Relaxed structures from a DFT study of these cases:
- an N vacancy with added 2 F near the interface of Si2N2O on Si(001)
- an N vacancy near the interface of Si2N2O on Si(001)

They can include metastable forms and reference structures, such as a clean host or a free molecule. Learned potentials proposed many of the starting structures, and made any amorphous part.

A periodic cell (F2H8N49O25Si161, charge +3), relaxed in r2SCAN:
245
Lattice="11.5491 0 0 0 11.5491 0 -0.0578 0.2343 28.0609" pbc="T T T"
O 7.335 7.484 0.111
N 11.356 0.217 0.181
N 3.538 3.261 0.36
Si 9.514 3.929 0.746
Si 6.561 11.473 0.705
Si 1.416 0.271 0.907
Si 5.123 3.681 0.939
Si 5.862 7.621 0.862
Si 1.364 7.698 0.893
Si 9.733 0.089 1.012
Si 10.482 7.794 0.987
Si 2.121 3.964 1.163
Si 1.914 9.747 2.025
Si 5.848 1.8 2.119
Si 9.626 5.876 2.096
Si 5.963 9.627 2.101
Si 5.583 5.701 2.19
Si 9.56 2.062 2.256
Si 9.773 9.657 2.256
Si 1.703 2.032 2.423
Si 1.935 5.937 2.368
Si 7.644 5.811 3.446
Si 3.906 9.744 3.372
Si 3.839 1.904 3.492
Si 7.657 1.984 3.597
Si 11.484 5.757 3.599
Si 7.795 9.605 3.562
Si 0.114 9.723 3.608
Si 11.388 2.028 3.747
Si 3.834 5.917 3.696
Si 3.849 3.871 4.869
Si 7.682 3.936 4.894
Si 7.691 7.699 4.909
Si 0.002 7.751 4.91
Si 3.875 7.891 4.905
Si 3.845 11.577 4.883
Si 7.715 11.568 4.903
Si 11.531 0.055 5.003
Si 11.491 3.935 5.05
Si 5.757 3.933 6.247
Si 5.774 11.598 6.25
Si 1.942 0.064 6.287
Si 1.944 3.892 6.264
Si 9.551 3.933 6.33
Si 9.619 7.747 6.28
Si 1.939 7.782 6.261
Si 5.774 7.799 6.285
Si 9.595 11.582 6.322
Si 1.936 1.993 7.635
Si 5.771 2.001 7.598
Si 9.588 1.988 7.646
Si 1.956 5.829 7.596
Si 5.742 5.847 7.622
Si 1.915 9.691 7.644
Si 9.601 5.847 7.671
Si 5.768 9.711 7.656
Si 9.593 9.668 7.673
Si -0.01 2.003 8.965
Si 3.856 2.021 8.979
Si 7.669 1.998 8.999
Si 0.026 5.812 8.956
Si 3.832 5.825 9.002
Si 7.66 5.858 8.999
Si -0.001 9.688 9.004
Si 3.838 9.713 9.015
Si 7.669 9.708 9.033
Si -0.005 0.1 10.326
Si 0.024 7.721 10.309
Si 3.838 7.753 10.331
Si 3.838 0.128 10.353
Si 7.646 0.1 10.381
Si 0.01 3.91 10.353
Si 3.83 3.909 10.391
Si 7.668 3.928 10.356
Si 7.659 7.77 10.363
Si 9.646 7.738 11.636
Si 1.91 0.186 11.703
Si 5.758 3.909 11.744
Si 9.62 3.909 11.695
Si 1.926 7.767 11.694
Si 5.731 7.751 11.712
Si 9.618 11.62 11.66
Si 5.721 0.139 11.763
Si 1.897 3.902 11.778
Si 9.659 9.664 12.949
Si 1.894 9.765 12.934
Si 9.589 1.975 13.034
Si 9.57 5.843 13.037
Si 5.674 9.7 13.002
Si 5.789 5.824 13.089
Si 1.963 5.86 13.094
Si 1.886 2.026 13.238
Si 5.74 2.06 13.204
Si 7.683 9.571 14.159
Si 0.033 9.838 14.319
Si -0.012 5.971 14.391
Si 3.719 9.78 14.35
Si 7.749 1.946 14.481
Si 11.404 1.952 14.543
Si 3.894 5.84 14.49
Si 7.699 5.763 14.478
Si 3.836 2.094 14.651
Si 11.184 4.053 15.61
Si 7.693 11.389 15.552
Si 7.597 7.777 15.662
Si 3.784 7.853 15.687
Si 11.439 7.996 15.694
Si 7.901 3.857 15.899
Si 3.851 11.587 15.857
Si 11.387 11.526 15.962
Si 3.941 4.105 16.109
F 1.712 2.21 16.63
Si 1.797 7.352 16.835
Si 5.866 10.78 16.836
Si 9.481 8.206 16.939
Si 1.862 0.629 17.039
Si 5.689 8.295 16.978
Si 5.97 3.669 17.231
Si 9.325 11.136 17.197
Si 9.787 4.378 17.422
O 9.199 1.024 18.026
N 1.679 6.174 18.073
N 9.056 9.582 18.063
Si 2.877 4.864 18.24
F 1.981 9.551 18.229
N 5.957 2.225 18.336
H 10.165 3.277 18.335
O 5.467 7.422 18.362
Si 9.732 6.568 18.496
N 6.26 4.731 18.624
Si 6.109 0.499 18.721
N 2.056 0.786 18.74
O 2.156 3.526 18.833
N 8.239 7.128 19.157
Si 5.495 6.104 19.312
Si 8.771 1.502 19.51
N 3.877 5.542 19.548
Si 8.28 8.841 19.502
N 4.829 11.061 19.501
Si 6.504 3.322 19.567
Si 1.061 6.568 19.718
N 10.984 7.046 19.651
Si 3.313 0.166 19.793
Si 1.957 2.213 19.755
Si 1.604 9.443 19.801
N 7.429 0.496 19.891
N 8.126 3.05 19.99
H 7.93 6.658 20.004
O 6.812 9.367 19.97
O 0.022 9.649 19.958
N 2.041 7.907 20.342
O 10.064 1.237 20.456
N 3.389 1.65 20.587
Si 10.804 8.409 20.734
Si 5.477 9.965 20.722
N 2.505 10.532 20.712
N 1.369 5.316 20.759
O 6.123 6.43 20.813
O 5.623 3.264 20.934
N 0.783 2.554 21.007
N 9.206 8.828 20.957
Si 3.083 5.433 21.066
N 4.687 8.585 21.433
Si 4.229 2.715 21.542
Si 7.416 0.354 21.602
Si 10.796 2.124 21.611
Si 8.355 3.296 21.707
O 9.968 3.534 21.794
N 3.1 3.907 21.776
Si 1.347 3.969 21.817
Si 3.047 8.092 21.803
N 5.904 11.175 21.933
Si 5.854 7.429 22.111
H 7.626 4.468 22.167
O 11.485 8.204 22.191
N 3.142 6.508 22.391
Si 2.331 10.699 22.392
N 8.604 10.992 22.377
N 7.934 1.793 22.512
Si 8.635 9.302 22.502
N 7.131 8.452 22.738
O 1 11.464 22.812
N 2.484 9.147 23.015
N 4.881 2.086 23.127
O 3.506 11.553 23.053
Si 5.057 0.245 23.231
N 10.672 1.453 23.222
H 5.801 2.52 23.285
Si 9.062 0.742 23.432
N 0.782 4.313 23.396
N 5.383 6.364 23.466
H 6.84 8.607 23.706
Si 11.05 8.072 23.762
Si 0.735 1.117 23.889
N 2.082 2.21 23.94
Si 3.771 5.96 23.94
O 7.921 6.071 23.877
N 10.479 6.502 23.943
N 9.7 9.145 23.917
Si 3.696 2.596 24.368
N 3.454 4.317 24.45
Si 11.251 5.088 24.363
Si 6.509 5.965 24.636
Si 2.119 9.296 24.688
Si 1.797 3.824 24.769
Si 9.171 5.944 24.848
H 6.519 10.995 24.77
N 5.624 11.478 24.763
N 0.803 8.152 24.887
H 1.62 10.622 24.877
N 8.495 11.585 24.947
N 9.841 4.353 25.018
O 6.541 4.462 25.238
N 3.201 6.829 25.317
Si 9.202 10.047 25.307
O 0.557 0.709 25.443
N 0.813 5.35 25.738
Si 1.521 6.905 25.836
O 6.417 7.126 25.777
O 3.337 9.33 25.808
N 4.115 1.979 25.92
Si 5.474 0.979 26.109
O 8.057 9.201 26.107
N 6.884 1.986 26.198
N 9.815 1.754 26.35
O 8.896 6.692 26.259
O 10.415 10.499 26.287
Si 8.281 1.01 26.433
N 1.652 3.15 26.384
Si 9.764 3.451 26.465
Si 10.994 0.481 26.566
Si 6.89 3.654 26.634
Si 7.678 7.716 26.62
Si 3.524 7.937 26.64
Si 2.958 2.352 27.175
Si 0.834 4.349 27.297
N 8.383 3.911 27.389
N 1.979 7.538 27.375
O 5.483 11.648 27.467
O 5.777 4.262 27.588
H 10.017 8.175 27.636
N 10.796 4.037 27.69
O 4.69 8.002 27.718
O 2.457 0.923 27.8
N 8.164 0.287 28.036

A periodic cell (F2H8N49O25Si161, net moment 1 μB), relaxed in r2SCAN:
245
Lattice="11.5491 0 0 0 11.5491 0 -0.0578 0.2343 28.0609" pbc="T T T"
O 7.34 7.484 0.112
N 11.359 0.211 0.177
N 3.541 3.264 0.352
Si 6.56 11.471 0.707
Si 9.519 3.925 0.753
Si 1.418 0.27 0.908
Si 5.125 3.679 0.941
Si 5.866 7.618 0.866
Si 1.362 7.697 0.894
Si 9.736 0.086 1.013
Si 10.482 7.792 0.99
Si 2.123 3.967 1.158
Si 1.912 9.746 2.024
Si 5.847 1.8 2.119
Si 9.625 5.874 2.1
Si 5.96 9.627 2.102
Si 5.583 5.7 2.194
Si 9.56 2.06 2.258
Si 9.772 9.656 2.258
Si 1.699 2.037 2.416
Si 1.931 5.937 2.369
Si 3.9 9.745 3.372
Si 3.831 1.913 3.49
Si 7.643 5.814 3.453
Si 7.655 1.989 3.597
Si 11.482 5.763 3.606
Si 7.792 9.61 3.564
Si 0.112 9.726 3.611
Si 11.388 2.034 3.748
Si 3.829 5.923 3.697
Si 3.841 3.878 4.873
Si 7.678 3.939 4.9
Si 7.686 7.705 4.915
Si -0.002 7.758 4.919
Si 3.869 7.896 4.91
Si 3.83 11.585 4.873
Si 7.708 11.575 4.903
Si 11.527 0.06 5.003
Si 11.485 3.94 5.056
Si 5.755 0.061 6.234
Si 1.935 0.074 6.291
Si 1.938 3.901 6.274
Si 5.749 3.941 6.251
Si 9.547 3.939 6.339
Si 1.934 7.793 6.272
Si 5.767 7.81 6.29
Si 9.613 7.756 6.29
Si 9.59 11.591 6.32
Si 1.925 2 7.645
Si 5.753 2.002 7.592
Si 1.948 5.839 7.608
Si 5.733 5.857 7.627
Si 5.752 9.735 7.644
Si 9.584 1.989 7.651
Si 9.593 5.855 7.679
Si 1.906 9.707 7.655
Si 9.581 9.683 7.678
Si -0.018 2.014 8.982
Si 3.846 2.033 8.989
Si 7.649 1.993 8.982
Si 0.016 5.824 8.969
Si 3.827 5.838 9.012
Si 7.65 5.867 9.005
Si -0.014 9.709 9.014
Si 3.834 9.732 9.021
Si 7.644 9.742 9.021
Si 7.649 3.911 10.334
Si 0.006 7.744 10.314
Si 3.825 7.776 10.335
Si 7.626 7.808 10.336
Si -0.008 0.114 10.354
Si 3.834 0.143 10.371
Si 7.652 0.117 10.398
Si -0.004 3.92 10.371
Si 3.811 3.922 10.404
Si 9.595 7.776 11.597
Si 9.616 0.113 11.699
Si 1.913 0.207 11.732
Si 5.754 3.908 11.735
Si 9.577 3.905 11.672
Si 5.72 7.75 11.714
Si 1.914 7.787 11.694
Si 5.724 0.146 11.779
Si 1.886 3.938 11.802
Si 9.484 5.869 12.937
Si 5.66 9.698 13.01
Si 9.665 9.68 12.955
Si 1.894 9.78 12.956
Si 9.653 2.017 13.09
Si 5.748 5.811 13.088
Si 1.886 5.908 13.117
Si 5.756 2.071 13.218
Si 1.885 2.052 13.263
Si 7.679 9.569 14.159
Si 11.358 6.019 14.258
Si 0.031 9.851 14.348
Si 3.72 9.721 14.385
Si 7.774 1.984 14.487
Si 7.673 5.766 14.451
Si 3.857 5.873 14.484
Si 11.455 2.152 14.623
Si 3.845 2.11 14.665
Si 7.701 11.403 15.537
Si 11.428 7.951 15.64
Si 7.566 7.773 15.662
Si 0.165 4.316 15.756
Si 3.652 7.809 15.753
Si 3.866 11.571 15.844
Si 7.956 3.893 15.921
Si 11.405 11.6 15.933
Si 3.934 4.13 16.117
Si 1.634 6.681 16.524
F 1.817 2.161 16.689
Si 5.877 10.752 16.816
Si 9.486 8.216 16.893
Si 5.622 8.264 16.937
Si 1.888 0.575 17.053
Si 5.993 3.683 17.183
Si 9.351 11.144 17.169
Si 9.921 4.43 17.282
O 9.209 1.029 18.018
N 9.063 9.598 18.051
N 1.661 6.071 18.161
F 2.039 9.587 18.248
N 5.971 2.216 18.321
H 10.19 3.376 18.301
Si 2.875 4.825 18.264
Si 9.749 6.568 18.444
O 5.475 7.419 18.367
N 6.259 4.726 18.619
Si 6.12 0.491 18.688
N 2.061 0.737 18.773
O 2.215 3.471 18.902
N 8.262 7.128 19.144
Si 5.495 6.096 19.303
Si 8.774 1.505 19.49
Si 6.503 3.315 19.539
Si 8.299 8.837 19.47
N 4.849 11.051 19.5
N 3.891 5.522 19.583
N 10.994 7.046 19.645
Si 1.068 6.543 19.704
Si 1.964 2.159 19.777
Si 1.639 9.418 19.78
Si 3.329 11.681 19.803
N 7.436 0.491 19.883
N 8.125 3.044 19.991
H 7.963 6.654 19.991
O 6.836 9.356 19.992
O 0.061 9.652 19.974
N 2.05 7.888 20.359
O 10.054 1.234 20.465
N 3.382 1.598 20.64
Si 10.826 8.402 20.709
Si 5.489 9.952 20.707
N 2.546 10.489 20.733
N 1.364 5.316 20.806
O 6.136 6.42 20.815
O 5.628 3.236 20.923
N 9.229 8.836 20.941
N 0.789 2.528 21.034
Si 3.082 5.424 21.078
N 4.7 8.579 21.446
Si 4.233 2.703 21.529
Si 7.418 0.346 21.584
Si 10.793 2.117 21.61
Si 8.35 3.285 21.694
O 9.963 3.522 21.815
N 3.108 3.893 21.799
Si 1.353 3.957 21.816
Si 3.053 8.082 21.797
N 5.91 11.164 21.933
Si 5.867 7.42 22.097
H 7.622 4.45 22.174
O 11.488 8.194 22.189
N 3.149 6.501 22.409
Si 2.353 10.68 22.395
N 8.598 10.982 22.381
N 7.932 1.783 22.515
Si 8.648 9.291 22.476
N 7.153 8.43 22.736
O 1.019 11.447 22.818
N 2.494 9.13 23.03
N 4.89 2.074 23.125
O 3.515 11.521 23.107
Si 5.067 0.234 23.227
N 10.676 1.433 23.224
H 5.814 2.503 23.273
Si 9.06 0.733 23.421
N 0.786 4.286 23.412
N 5.393 6.356 23.473
Si 11.059 8.063 23.749
H 6.857 8.603 23.698
Si 0.741 1.103 23.88
Si 3.778 5.952 23.938
O 7.934 6.061 23.889
N 9.708 9.137 23.913
N 2.094 2.189 23.954
N 10.491 6.491 23.951
Si 3.709 2.585 24.358
Si 11.263 5.077 24.37
N 3.462 4.306 24.465
Si 6.517 5.957 24.635
Si 2.122 9.285 24.689
H 6.582 11.06 24.747
Si 1.807 3.798 24.765
N 5.652 11.477 24.761
Si 9.184 5.938 24.855
N 0.805 8.141 24.892
H 1.611 10.603 24.898
N 8.501 11.578 24.95
N 9.85 4.346 25.029
O 6.549 4.454 25.244
N 3.208 6.816 25.329
Si 9.208 10.037 25.295
O 0.557 0.703 25.441
N 0.81 5.351 25.754
Si 1.524 6.899 25.839
O 6.428 7.11 25.787
O 3.339 9.322 25.816
N 4.122 1.972 25.921
Si 5.481 0.973 26.104
O 8.068 9.191 26.108
N 6.891 1.98 26.205
O 8.907 6.685 26.267
O 10.416 10.491 26.286
Si 8.286 1.001 26.433
N 9.818 1.748 26.356
N 1.649 3.14 26.387
Si 9.769 3.445 26.472
Si 10.996 0.473 26.563
Si 6.897 3.648 26.637
Si 7.688 7.709 26.622
Si 3.526 7.928 26.642
Si 2.962 2.349 27.171
Si 0.837 4.346 27.295
N 8.388 3.906 27.394
N 1.982 7.535 27.38
O 5.485 11.644 27.466
O 5.785 4.259 27.591
H 10.017 8.177 27.641
N 10.801 4.028 27.698
O 4.696 7.995 27.719
O 2.462 0.921 27.801
N 8.166 0.281 28.036

A periodic cell (F2H8N49O25Si161, charge +1), relaxed in r2SCAN:
245
Lattice="11.5491 0 0 0 11.5491 0 -0.0578 0.2343 28.0609" pbc="T T T"
O 7.343 7.485 0.116
N 11.358 0.213 0.18
N 3.54 3.266 0.357
Si 6.561 11.471 0.708
Si 9.517 3.927 0.752
Si 1.416 0.272 0.91
Si 5.125 3.683 0.94
Si 5.868 7.621 0.866
Si 1.361 7.7 0.896
Si 9.735 0.088 1.013
Si 10.48 7.795 0.989
Si 2.123 3.971 1.161
Si 1.91 9.749 2.024
Si 5.846 1.803 2.117
Si 9.623 5.877 2.099
Si 5.96 9.629 2.102
Si 5.581 5.704 2.194
Si 9.558 2.063 2.257
Si 9.771 9.658 2.256
Si 1.696 2.04 2.417
Si 1.93 5.94 2.371
Si 3.899 9.748 3.368
Si 3.83 1.916 3.485
Si 7.641 5.817 3.45
Si 7.653 1.992 3.593
Si 11.479 5.764 3.605
Si 7.792 9.611 3.561
Si 0.11 9.727 3.609
Si 11.384 2.037 3.746
Si 3.829 5.927 3.698
Si 3.839 3.88 4.869
Si 7.675 3.941 4.895
Si 7.685 7.708 4.91
Si -0.005 7.76 4.915
Si 3.868 7.901 4.908
Si 3.827 11.588 4.865
Si 7.706 11.578 4.895
Si 11.524 0.062 4.998
Si 11.481 3.941 5.055
Si 5.753 0.066 6.222
Si 5.747 3.943 6.246
Si 1.932 0.076 6.281
Si 1.935 3.902 6.268
Si 9.54 3.939 6.336
Si 1.932 7.796 6.267
Si 5.768 7.818 6.287
Si 9.61 7.759 6.285
Si 9.586 11.592 6.312
Si 1.922 1.999 7.636
Si 5.75 2.002 7.584
Si 9.575 1.987 7.646
Si 1.945 5.841 7.599
Si 5.731 5.862 7.617
Si 1.904 9.712 7.646
Si 5.753 9.748 7.637
Si 9.587 5.857 7.672
Si 9.578 9.687 7.672
Si 3.843 2.03 8.977
Si 7.641 1.987 8.98
Si 11.525 2.01 8.969
Si 0.012 5.826 8.956
Si 3.825 5.842 9
Si 7.644 5.874 8.998
Si -0.016 9.714 9.004
Si 3.834 9.739 9.008
Si 7.643 9.758 9.018
Si -0.012 0.117 10.349
Si -0.01 3.919 10.349
Si 7.642 3.91 10.317
Si -0.002 7.746 10.297
Si 3.824 7.782 10.317
Si 7.611 7.822 10.32
Si 3.835 0.145 10.365
Si 7.652 0.122 10.416
Si 3.814 3.922 10.384
Si 9.582 7.805 11.572
Si 9.629 0.13 11.718
Si 1.911 0.206 11.722
Si 5.752 3.896 11.721
Si 9.572 3.909 11.651
Si 1.911 7.797 11.668
Si 5.709 7.755 11.707
Si 5.712 0.135 11.789
Si 1.883 3.927 11.768
Si 9.44 5.887 12.883
Si 1.875 9.778 12.944
Si 5.635 9.686 13.029
Si 9.653 9.687 12.964
Si 9.671 2.05 13.107
Si 5.753 5.803 13.063
Si 1.89 5.901 13.06
Si 1.911 2.057 13.244
Si 5.765 2.067 13.214
Si 11.33 6.079 14.146
Si 7.662 9.568 14.163
Si 3.863 5.817 14.439
Si 7.666 5.768 14.442
Si 3.672 9.689 14.396
Si 0.027 9.871 14.355
Si 7.782 1.977 14.489
Si 11.509 2.185 14.625
Si 3.858 2.089 14.657
Si 7.685 11.399 15.545
Si 11.379 7.945 15.618
Si 0.12 4.456 15.705
Si 3.584 7.721 15.725
Si 7.526 7.768 15.659
Si 3.842 11.555 15.841
Si 7.966 3.893 15.91
Si 11.401 11.626 15.942
Si 3.964 4.103 16.114
Si 1.517 6.59 16.552
F 1.8 2.189 16.688
Si 5.85 10.743 16.816
Si 5.563 8.23 16.941
Si 9.444 8.203 16.899
Si 1.882 0.599 17.06
Si 6.016 3.679 17.196
Si 9.339 11.149 17.173
Si 9.921 4.463 17.296
O 9.206 1.034 18.019
N 9.051 9.597 18.044
N 1.658 6.045 18.186
F 2.042 9.562 18.239
N 5.984 2.211 18.316
H 10.267 3.375 18.252
Si 2.893 4.815 18.292
O 5.462 7.406 18.376
Si 9.743 6.577 18.469
N 6.264 4.72 18.627
Si 6.12 0.483 18.693
N 2.064 0.74 18.774
O 2.221 3.462 18.904
N 8.254 7.133 19.157
Si 5.5 6.087 19.32
Si 8.777 1.5 19.498
Si 6.51 3.305 19.547
Si 8.296 8.844 19.48
N 4.849 11.045 19.5
N 3.897 5.512 19.599
Si 1.065 6.533 19.731
N 10.993 7.042 19.655
Si 1.967 2.155 19.792
Si 1.643 9.407 19.777
Si 3.33 11.677 19.806
N 7.437 0.487 19.885
N 8.135 3.043 19.987
H 7.957 6.666 20.01
O 6.83 9.356 19.989
O 0.063 9.643 19.957
N 2.051 7.878 20.363
O 10.061 1.228 20.462
N 3.389 1.592 20.643
Si 10.827 8.407 20.715
Si 5.487 9.949 20.717
N 2.542 10.483 20.729
N 1.366 5.305 20.822
O 6.141 6.417 20.823
O 5.632 3.224 20.924
N 9.231 8.846 20.941
N 0.792 2.521 21.04
Si 3.084 5.416 21.096
N 4.7 8.574 21.449
Si 4.238 2.693 21.54
Si 7.418 0.345 21.59
Si 10.796 2.109 21.615
Si 8.357 3.286 21.696
O 9.97 3.519 21.81
Si 1.357 3.945 21.833
N 3.113 3.883 21.806
Si 3.054 8.078 21.806
N 5.909 11.164 21.936
Si 5.868 7.418 22.108
H 7.628 4.454 22.167
O 11.489 8.2 22.19
N 3.15 6.498 22.419
Si 2.349 10.677 22.394
N 8.599 10.983 22.383
N 7.935 1.784 22.513
Si 8.65 9.293 22.483
N 7.154 8.432 22.738
O 1.018 11.449 22.814
N 2.493 9.129 23.031
N 4.894 2.07 23.134
O 3.514 11.52 23.098
Si 5.066 0.228 23.234
N 10.676 1.431 23.227
H 5.818 2.497 23.284
Si 9.061 0.733 23.427
N 0.786 4.28 23.42
N 5.394 6.355 23.479
H 6.866 8.596 23.704
Si 11.06 8.063 23.754
Si 0.743 1.1 23.885
O 7.934 6.062 23.889
N 10.493 6.491 23.95
N 9.709 9.138 23.915
N 2.096 2.188 23.957
Si 3.781 5.951 23.951
Si 3.71 2.584 24.366
Si 11.264 5.077 24.375
N 3.463 4.305 24.471
Si 6.52 5.954 24.641
Si 2.122 9.287 24.692
Si 1.807 3.797 24.775
H 6.563 11.03 24.762
N 5.644 11.47 24.767
Si 9.185 5.939 24.855
N 0.806 8.142 24.895
H 1.612 10.606 24.892
N 9.85 4.347 25.03
N 8.499 11.577 24.952
O 6.551 4.45 25.242
N 3.209 6.817 25.335
Si 9.208 10.038 25.3
O 0.559 0.701 25.444
N 0.813 5.351 25.757
Si 1.525 6.9 25.845
O 6.43 7.107 25.792
O 3.339 9.325 25.817
N 4.122 1.971 25.927
Si 5.479 0.97 26.109
O 8.066 9.192 26.108
N 6.888 1.978 26.207
O 8.91 6.687 26.268
O 10.416 10.492 26.289
Si 8.285 1.001 26.434
N 9.818 1.748 26.356
N 1.648 3.139 26.393
Si 9.768 3.445 26.473
Si 10.996 0.473 26.565
Si 6.896 3.646 26.638
Si 7.689 7.709 26.625
Si 3.527 7.933 26.646
Si 2.963 2.349 27.177
Si 0.836 4.347 27.299
N 8.387 3.905 27.395
N 1.982 7.538 27.384
O 5.485 11.64 27.47
O 5.783 4.262 27.589
H 10.017 8.18 27.639
N 10.799 4.029 27.699
O 4.697 8.001 27.721
O 2.464 0.92 27.807
N 8.166 0.282 28.038

A periodic cell (F2H8N49O25Si161, charge -1), relaxed in r2SCAN:
245
Lattice="11.5491 0 0 0 11.5491 0 -0.0578 0.2343 28.0609" pbc="T T T"
O 7.339 7.485 0.11
N 11.36 0.209 0.176
N 3.54 3.256 0.342
Si 6.566 11.47 0.715
Si 9.518 3.926 0.76
Si 1.419 0.264 0.91
Si 5.122 3.67 0.947
Si 5.867 7.615 0.873
Si 1.359 7.692 0.895
Si 9.736 0.085 1.018
Si 10.485 7.789 0.994
Si 2.13 3.962 1.162
Si 1.911 9.74 2.024
Si 5.845 1.793 2.12
Si 9.629 5.872 2.1
Si 5.957 9.626 2.101
Si 5.593 5.691 2.192
Si 9.564 2.061 2.257
Si 9.768 9.653 2.26
Si 1.703 2.03 2.416
Si 1.929 5.934 2.367
Si 7.646 5.814 3.449
Si 3.901 9.74 3.368
Si 3.834 1.912 3.49
Si 7.656 1.985 3.594
Si 11.484 5.766 3.605
Si 7.79 9.608 3.564
Si 0.111 9.72 3.612
Si 11.391 2.027 3.744
Si 3.833 5.918 3.692
Si 3.841 3.876 4.876
Si 7.68 3.938 4.899
Si 7.686 7.703 4.92
Si -0.001 7.754 4.927
Si 3.871 7.891 4.909
Si 3.831 11.58 4.874
Si 7.707 11.573 4.906
Si 11.527 0.056 5.005
Si 11.488 3.937 5.051
Si 5.755 0.059 6.239
Si 1.935 0.072 6.294
Si 1.937 3.901 6.277
Si 5.75 3.94 6.252
Si 9.55 3.937 6.336
Si 1.938 7.792 6.275
Si 5.765 7.807 6.294
Si 9.613 7.757 6.295
Si 9.59 11.589 6.322
Si 1.923 1.999 7.646
Si 5.751 2.001 7.591
Si 9.587 1.989 7.649
Si 1.947 5.839 7.612
Si 5.736 5.854 7.627
Si 5.748 9.729 7.645
Si 9.595 5.852 7.678
Si 1.907 9.706 7.656
Si 9.58 9.681 7.677
Si -0.018 2.015 8.986
Si 3.846 2.033 8.99
Si 7.651 1.993 8.979
Si 0.016 5.825 8.974
Si 3.828 5.836 9.015
Si 7.652 5.862 9.004
Si -0.014 9.709 9.015
Si 3.834 9.731 9.026
Si 7.644 9.735 9.02
Si 7.65 3.908 10.339
Si 0.007 7.745 10.319
Si 3.825 7.774 10.339
Si 7.629 7.8 10.34
Si -0.008 0.114 10.357
Si 3.833 0.143 10.373
Si 7.652 0.113 10.393
Si -0.004 3.921 10.378
Si 3.809 3.92 10.408
Si 9.598 7.769 11.606
Si 9.61 0.111 11.694
Si 1.911 0.21 11.735
Si 5.754 3.907 11.736
Si 9.577 3.905 11.678
Si 5.721 7.746 11.713
Si 1.915 7.785 11.699
Si 5.728 0.149 11.774
Si 1.885 3.942 11.809
Si 9.495 5.866 12.954
Si 5.665 9.7 13.002
Si 9.664 9.681 12.951
Si 1.896 9.782 12.958
Si 9.649 2.013 13.087
Si 5.743 5.809 13.091
Si 1.881 5.912 13.129
Si 5.754 2.07 13.217
Si 1.879 2.053 13.269
Si 7.679 9.571 14.16
Si 11.365 6.005 14.289
Si 0.029 9.852 14.345
Si 3.73 9.728 14.381
Si 7.771 1.988 14.488
Si 7.671 5.768 14.453
Si 3.85 5.884 14.495
Si 11.444 2.153 14.629
Si 3.845 2.113 14.667
Si 7.701 11.406 15.538
Si 11.436 7.957 15.641
Si 7.573 7.774 15.663
Si 0.199 4.291 15.779
Si 3.67 7.828 15.757
Si 3.867 11.572 15.845
Si 7.956 3.897 15.922
Si 11.407 11.594 15.933
Si 3.924 4.135 16.119
Si 1.658 6.714 16.52
F 1.825 2.156 16.697
Si 5.878 10.753 16.817
Si 9.495 8.224 16.889
Si 5.635 8.274 16.937
Si 1.888 0.569 17.052
Si 5.987 3.686 17.177
Si 9.354 11.143 17.166
Si 9.93 4.427 17.273
O 9.21 1.03 18.018
N 9.065 9.601 18.055
N 1.662 6.083 18.154
N 5.967 2.218 18.323
H 10.166 3.383 18.311
Si 2.871 4.832 18.253
F 2.035 9.595 18.252
Si 9.752 6.569 18.434
O 5.479 7.425 18.368
N 6.257 4.729 18.619
Si 6.12 0.495 18.685
N 2.061 0.737 18.776
O 2.215 3.479 18.904
N 8.265 7.129 19.142
Si 5.494 6.1 19.298
Si 8.774 1.508 19.486
Si 6.5 3.319 19.536
Si 8.3 8.837 19.468
N 4.85 11.055 19.503
N 3.889 5.529 19.579
N 10.995 7.051 19.642
Si 1.069 6.548 19.698
Si 1.965 2.163 19.773
Si 1.638 9.422 19.784
Si 3.33 11.684 19.805
N 7.437 0.494 19.883
N 8.122 3.045 19.991
H 7.966 6.651 19.986
O 6.839 9.356 19.997
O 0.061 9.657 19.983
N 2.05 7.892 20.36
O 10.053 1.237 20.464
N 3.382 1.602 20.64
Si 10.826 8.401 20.709
Si 5.491 9.954 20.707
N 2.547 10.491 20.736
N 1.363 5.321 20.803
O 6.135 6.423 20.813
O 5.628 3.241 20.924
N 9.229 8.834 20.942
N 0.789 2.532 21.032
Si 3.082 5.427 21.072
N 4.701 8.582 21.447
Si 4.232 2.707 21.528
Si 7.42 0.348 21.582
Si 10.794 2.12 21.608
Si 8.349 3.285 21.692
O 9.962 3.525 21.813
N 3.108 3.897 21.797
Si 1.353 3.962 21.813
Si 3.054 8.084 21.796
N 5.913 11.165 21.935
Si 5.868 7.421 22.095
H 7.621 4.449 22.175
O 11.488 8.193 22.189
N 3.15 6.503 22.407
Si 2.355 10.681 22.398
N 8.601 10.983 22.379
N 7.933 1.783 22.515
Si 8.649 9.292 22.475
N 7.154 8.43 22.738
O 1.02 11.447 22.82
N 2.496 9.131 23.032
N 4.89 2.077 23.124
O 3.517 11.523 23.108
Si 5.07 0.236 23.228
N 10.677 1.435 23.22
H 5.812 2.507 23.274
Si 9.062 0.734 23.42
N 0.787 4.289 23.409
N 5.395 6.355 23.471
Si 11.06 8.063 23.75
H 6.861 8.596 23.702
Si 0.741 1.105 23.88
Si 3.779 5.952 23.936
O 7.935 6.058 23.886
N 9.709 9.138 23.911
N 2.093 2.191 23.95
N 10.491 6.492 23.952
Si 3.708 2.585 24.359
Si 11.264 5.078 24.371
N 3.462 4.306 24.464
Si 6.518 5.958 24.635
Si 2.125 9.283 24.691
H 6.585 11.063 24.746
Si 1.806 3.8 24.766
N 5.654 11.478 24.76
Si 9.184 5.937 24.854
N 0.807 8.139 24.892
H 1.613 10.601 24.899
N 8.502 11.578 24.947
N 9.851 4.347 25.027
O 6.547 4.457 25.246
N 3.21 6.817 25.325
Si 9.21 10.039 25.295
O 0.557 0.701 25.438
N 0.815 5.348 25.752
Si 1.528 6.897 25.84
O 6.431 7.116 25.781
O 3.343 9.32 25.816
N 4.121 1.967 25.918
Si 5.483 0.973 26.106
O 8.069 9.193 26.104
N 6.893 1.981 26.197
N 9.821 1.749 26.349
O 8.906 6.686 26.265
O 10.421 10.492 26.281
Si 8.288 1.002 26.432
N 1.645 3.136 26.383
Si 9.77 3.445 26.472
Si 10.998 0.474 26.564
Si 6.897 3.647 26.639
Si 7.688 7.711 26.623
Si 3.529 7.926 26.645
Si 2.959 2.343 27.169
Si 0.84 4.342 27.301
N 8.389 3.906 27.391
N 1.986 7.532 27.378
O 5.493 11.646 27.467
O 5.78 4.247 27.592
H 10.009 8.18 27.647
N 10.8 4.029 27.696
O 4.701 7.989 27.717
O 2.456 0.914 27.793
N 8.17 0.281 28.031
